Calculated properties

Q: What does DFT-r2SCAN give for a native Na interstitial in Na8Ba3SrMg4(PO4)8 (P-1, No. 2)?
A: The relaxation volume of one Na interstitial is 36.7 Å^3.

Q: What does DFT-PBEsol give for Be3Ga2Si6O18 (P6/mcc)?
A: The cell volume per atom is 12.1 A^3/atom.